{"formula": "amorphous form of InGaZnO4", "case": "O atom (bonded to 1 In, 1 Ga and 1 Zn; to 1 In, 1 Ga and 2 Zn without the defect; 2.38 Å from the defect) at an O vacancy (charge +2; the missing O was bonded to 2 In and 2 Zn; nearest metals Zn at 2.2 Å, In at 2.3 Å, In at 2.4 Å, Zn at 2.5 Å and Zn at 3.4 Å)", "xc": "DFT (r2SCAN)", "remark": "such values missed their lab check; a learned potential made the glass", "NQCC C_Q for ¹⁷O [MHz]": 5.35, "η_Q": 0.29}